Task: estimate the r2SCAN meta-GGA result for the (001) surface of ZrTi2Al5 (space group I4/mmm).
Answer: surface energy σ 1.86 J m⁻²

Task: estimate the r2SCAN meta-GGA result for the (1 3 1) facet of Cs₂Zn₃SiP₄ (space group No. 21).
Answer: surface energy σ 0.38 J m⁻²

Q: What does r2SCAN meta-GGA give for LaNiGa (space group No. 14)?
A: The mass density is 7.13 g/cm^3, the E_hull (compound itself excluded from the hull) is -46 meV atom⁻¹, the cohesive energy is 4.42 eV atom⁻¹ and the Fermi-level density of states is 0.46 per eV per atom.

Q: What does r2SCAN meta-GGA give for the (0 1 2) facet of potassium rhodanide (KSCN) (space group No. 57)?
A: The surface energy σ is 0.17 J m⁻².

Task: estimate the r2SCAN meta-GGA result for the (010) surface of ThRu (space group Cmcm).
Answer: surface energy σ 0.93 J m⁻²

Task: estimate the G0W0 with spin-orbit coupling result for defect chalcopyrite zinc gallium selenide (space group No. 82).
Answer: calculated band gap 2.77 eV
In experiments on ZnGa2Se4 (I-4), the band gap is 2.2 eV (defect chalcopyrite, 298 K, approximate).

Task: estimate the r2SCAN meta-GGA result for Ti₂CS (space group No. 194).
Answer: bulk elastic modulus 189 GPa
In the lab, it shows a bulk modulus of 191 GPa (powder, 298 K, high-pressure XRD).

Q: What does r2SCAN meta-GGA give for SbSiTe₃ (space group No. 148)?
A: The mass density is 5.18 g/cm^3, the E_hull (compound itself excluded from the hull) is -22 meV atom⁻¹ and the cohesive energy is 2.95 eV atom⁻¹.